We ran DD-PBE0 on HSE06 geometries on Si on Al's site next to Zn on Al's site in wurtzite AlN (space group P63mc) (charge +1, spin 1/2, about C1 symmetry, nucleus: Al with 4 N at 1.87 to 1.91 Å, 1.91 Å from the atom with the most spin) (remark: the isotropic part lacks core polarization) and found that its isotropic ²⁷Al hyperfine coupling a is -22.8 MHz and its axial ²⁷Al hyperfine coupling b (A∥ = a + 2b) is 0.88 MHz.
When the Ca_Al-Hf_Al associate in corundum (Al2O3) (charge +1, spin 1/2, about C1 symmetry, nucleus: Al with 6 O at 1.80 to 2.01 Å, 1.97 Å from the atom with the most spin) is calculated with r2SCAN on HSE06 geometries (remark: the isotropic part lacks core polarization), the isotropic ²⁷Al hyperfine coupling a is -13.7 MHz and the axial ²⁷Al hyperfine coupling b (A∥ = a + 2b) is -0.54 MHz.